BaAg3Al5 (Cmcm)
functional: DFT-r2SCAN
remark: metallic, and in good metals electrons carry most of the heat
electronic thermal conductivity κ$_e$ at 300 K estimated using the Wiedemann-Franz law: 22 W/(m K)
K/G: 2.08
longitudinal elastic wave velocity (v$_l$): 4.72 km s⁻¹
shear wave velocity: 2.55 km s⁻¹
average speed of sound: 2.85 km s⁻¹
θ$_D$: 308 K
minimum lattice contribution to the thermal conductivity: 0.72 W/(m K)

Ga$_4$ZnAg$_3$La$_2$ (P-4m2, #115)
functional: DFT-r2SCAN
number of electrons in occupied 3d states per Zn atom: 9.9
DOS-weighted average of E − E$_F$ over occupied Zn 3d states: -7.30 eV
number of electrons in occupied 4s states per Ga atom: 1.3
DOS-weighted average of E − E$_F$ over occupied Ga 4s states: -6.30 eV
number of electrons in occupied 4p states per Ga atom: 2.5
DOS-weighted average of E − E$_F$ over occupied Ga 4p states: -2.39 eV

C$_{10}$H$_{11}$FeN$_4$O$_3$S (P-1, #2)
functional: r2SCAN+rVV10
n-type DOS effective mass: 14 mₑ
N$_C$ (300 K): 1.4e+21 per cm³
gap to the next-higher conduction band in the same spin channel: 0.27 eV
hole effective mass m$_p$*: 19 mₑ
hole DOS mass m$_{dh}$: 11 mₑ
effective density of states in the valence band at 300 K: 9.1e+20 per cm³

C$_{12}$H$_{17}$NO$_4$S (P2$_1$, #4)
functional: r2SCAN+rVV10 shifted to the HSE06 gap
refractive index in the long-wavelength limit: 1.69
optical permittivity ε$_{opt}$: 2.85
refractive index at 589 nm: 1.71
long-wavelength Δn: 0.126
birefringence Δn at 589 nm: 0.139
Abbe no.: 36

Be$_7$Rh$_5$ (Immm, #71)
functional: DFT-r2SCAN
interband ε$_2$ at 0.5 eV: 52
interband ε$_2$ at 0.75 eV: 35
interband ε$_2$ at 1 eV: 24
interband ε$_2$ at 1.25 eV: 20
interband ε$_2$ at 1.5 eV: 18
interband ε$_2$ at 2 eV: 19

Ti$_2$HfSe (Cmcm, #63)
functional: DFT-r2SCAN
atomic volume: 17 A^3/atom

Pb$_5$S$_2$I$_6$ (C2/m, #12)
functional: r2SCAN+rVV10
splitting of the top two valence bands: 0.06 eV

IrAgK$_2$Cl$_6$ (R-3, #148)
functional: r2SCAN+rVV10
ΔH$_f$: -1.4 eV per atom

Sr2Ti4O9F2 (C2/m)
functional: DFT-r2SCAN
stiffness matrix element C$_{44}$: 87.0 GPa
stiffness matrix element C$_{55}$: 47.2 GPa
stiffness matrix element C$_{66}$: 64.3 GPa
stiffness matrix element C$_{15}$: 21.4 GPa
stiffness matrix element C$_{25}$: 11.7 GPa
stiffness matrix element C$_{35}$: 4.5 GPa

NaZnPO4 (I-4)
functional: r2SCAN + spin-orbit coupling
r²SCAN bandgap including SOC: 4.69 eV

Ni3CuGa2 (P-3m1)
functional: DFT-r2SCAN
unscreened plasma frequency: 5.60 eV
Fermi velocity v$_F$ (rms): 5.19 ×10⁵ m/s
interconnect figure of merit ρλ: 8.70 ×10⁻¹⁶ Ω m²
minimum plasma frequency: 5.10 eV
maximum plasma frequency: 5.83 eV
resistivity × MFP along the best axis: 8.04 ×10⁻¹⁶ Ω m²

AlInZr$_4$C$_2$ (P-6m2, #187)
functional: DFT-r2SCAN
interband ε$_2$ at 3 eV: 13
interband ε$_2$ at 5 eV: 11

GaZnV$_2$ (P4/mmm, #123)
functional: DFT-r2SCAN
minimum V–V interatomic distance: 2.65 Å
minimum Zn–Ga interatomic distance: 2.65 Å

CH$_2$N$_4$O (P4$_1$2$_1$2, #92)
functional: r2SCAN+rVV10
distance to the convex hull: 272 meV atom⁻¹
cohesive energy (E$_{coh}$): 4.48 eV per atom
D$_{calc}$: 1.81 g/cc

Np$_2$PbRb$_2$Se$_6$ (C2/m, #12)
functional: r2SCAN+rVV10 shifted to the HSE06 gap
refractive index in the long-wavelength limit: 2.40
optical permittivity ε$_{opt}$: 5.77
refractive index at 589 nm: 2.65
long-wavelength Δn: 0.288
birefringence Δn at 589 nm: 0.679
direct optical absorption onset E$_{onset}$ at 1 μm⁻¹: 2.00 eV

Nb$_2$Se$_9$ (P-1, #2)
functional: GW (G0W0 from r2SCAN)
computed direct gap E$_g$^dir: 1.53 eV
QP weight at the VBM: 0.73
QP weight at the CBM: 0.75
computed energy gap including spin-orbit interaction: 1.48 eV
computed lowest direct energy gap with spin–orbit effects: 1.53 eV

AmCdBa$_2$O$_6$ (Fm-3m, #225)
functional: DFT-r2SCAN
computed direct gap E$_g$^dir: 0.65 eV
computed energy gap including spin-orbit interaction: 0.47 eV

KCrCO$_7$P (P2$_1$, #4)
functional: r2SCAN+U
distance to the convex hull: 51 meV atom⁻¹
D$_{calc}$: 2.85 g/cc

VSrHTeO$_6$ (P2$_1$/c, #14)
functional: DFT-r2SCAN
effective mass of electrons along the crystallographic b axis: 1.7 mₑ
electron effective mass along the c axis: 22 mₑ
effective electron mass along a*: 36 mₑ

KH$_2$F$_3$ (C2/c, #15)
functional: DFT-r2SCAN
effective mass of holes at 2° to the bc-plane normal: 9.9 mₑ
hole effective mass m$_h$* at 2° from [001]: 28 mₑ
m$_h$* (∥ b): 43 mₑ

C$_{13}$H$_{13}$BrF$_3$NO$_5$ (P-1, #2)
functional: r2SCAN+rVV10 shifted to the HSE06 gap
refractive index in the long-wavelength limit: 1.66
optical permittivity ε$_{opt}$: 2.74
refractive index at 589 nm: 1.69
long-wavelength Δn: 0.251
birefringence Δn at 589 nm: 0.290
Abbe no.: 27

Ir$_3$W$_2$B$_5$ (Imm2, #44)
functional: DFT-r2SCAN
atomic volume: 11 A^3/atom

BeK$_2$GeSe$_4$ (I-4, #82)
functional: r2SCAN+rVV10 shifted to the HSE06 gap
refractive index in the long-wavelength limit: 2.34
optical permittivity ε$_{opt}$: 5.47
refractive index at 589 nm: 2.51
long-wavelength Δn: 0.161
birefringence Δn at 589 nm: 0.174
Abbe no.: 9.3

Y6O5F8 (P1)
functional: r2SCAN + spin-orbit coupling
r²SCAN bandgap including SOC: 5.45 eV

Dion–Jacobson Ta$_2$NdRbO$_7$ (P4/mmm, #123)
functional: DFT-r2SCAN
minimum Ta–O interatomic distance: 1.79 Å
minimum Nd–O interatomic distance: 2.65 Å
minimum Rb–O interatomic distance: 3.14 Å

NaKCs$_2$Te$_2$ (Ibam, #72)
functional: r2SCAN + spin-orbit coupling
SOC-induced valence-band spin splitting: 0.00 meV
linear spin-splitting coefficient for holes: 0.00 eV Å
conduction-band spin splitting: 0.00 meV
spin-splitting parameter α of the conduction band: 0.00 eV Å

NdRhGe (Pnma)
functional: DFT-r2SCAN
mean ε2 over 800–2500 nm (interband only, no Drude term): 32

Ga$_2$ZnPd$_4$Ni (P4/mmm, #123)
functional: DFT-r2SCAN
ΔH$_f$: -0.5 eV per atom

Cs4Cr2S5 (P-1)
functional: r2SCAN+rVV10
magnetization M: 0.0 μB per atom

GdBrF$_2$ (R-3m, #166)
functional: r2SCAN+rVV10
depth of the other spin channel's band edge below the valence band maximum: 0.04 eV
width of the fully spin-polarized energy window above the CBM: 1.71 eV

Ce$_3$IBr$_7$ (P3m1, #156)
functional: DFT-HSE06
computed E$_{gap}$: 0.0 eV

Mo$_6$WV$_5$ (Immm, #71)
functional: DFT-r2SCAN
average V Bader charge: 0.68 e
average W Bader charge: -0.34 e
average Mo Bader charge: -0.51 e